When gaseous V(NtBu)Br3 (name: tribromo(tert-butylimido)vanadium) is calculated with ωB97M-V//ωB97X-D3(BJ) (remark: not checked against measurements), the first adiabatic ionization energy is 9.51 eV. We ran ωB97M-V//ωB97X-D3(BJ) on gaseous PH2(NiPr2) (name: (diisopropylamino)phosphine) (remark: not checked against measurements; the ion is at best metastable) and found that its first adiabatic ionization energy is 7.46 eV. We ran r2SCAN-D4//ωB97X-D3(BJ) on gaseous SeH(NHtBu) (name: (tert-butylamido)hydridoselenium) (remark: not checked against measurements; the ion is at best metastable) and found that its first adiabatic ionization energy is 7.49 eV. We ran r2SCAN-D4//ωB97X-D3(BJ) on gaseous BMe2(NiPr2) (name: (diisopropylamino)dimethylborane) (remark: not checked against measurements) and found that its first adiabatic ionization energy is 7.55 eV. When gaseous MnEt(CO)4 (name: tetracarbonyl(ethyl)manganese) is calculated with ωB97M-V//ωB97X-D3(BJ) (remark: not checked against measurements; far from the other functionals; the double hybrid and the other functionals disagree), the first adiabatic ionization energy is 7.45 eV. We ran ωB97M-V//ωB97X-D3(BJ) on gaseous NbCl4(NCMe) (name: (acetonitrile)tetrachloroniobium) (remark: not checked against measurements) and found that its first adiabatic ionization energy is 7.23 eV. When gaseous Co(vtms)(CO)2(NO) (name: dicarbonyl(nitrosyl)(vinyltrimethylsilane)cobalt) is calculated with B2GP-PLYP-D3(BJ)//ωB97X-D3(BJ) (remark: not checked against measurements), the first adiabatic ionization energy is 7.02 eV, the adiabatic electron affinity is 0.97 eV and the anion vertical detachment energy is 1.80 eV. When gaseous ScH(NMe2) (name: (dimethylamido)hydridoscandium) is calculated with ωB97M-V//ωB97X-D3(BJ) (remark: not checked against measurements), the first adiabatic ionization energy is 5.79 eV. When gaseous Sc(allyl)2 (name: bis(allyl)scandium) is calculated with ωB97M-V//ωB97X-D3(BJ) (remark: not checked against measurements), the first adiabatic ionization energy is 5.25 eV. When gaseous LaCl(OtBu) (name: (tert-butoxo)chlorolanthanum) is calculated with ωB97M-V//ωB97X-D3(BJ) (remark: not checked against measurements), the first adiabatic ionization energy is 5.13 eV. We ran r2SCAN-D4//ωB97X-D3(BJ) on gaseous WCl4(OiPr)2 (name: tetrachlorodiisopropoxotungsten) (remark: not checked against measurements; the ion is at best metastable) and found that its first adiabatic ionization energy is 9.01 eV. We ran ωB97M-V//ωB97X-D3(BJ) on gaseous TeCl(NiPr2) (name: chloro(diisopropylamido)tellurium) (remark: not checked against measurements; the ion is at best metastable) and found that its first adiabatic ionization energy is 7.61 eV.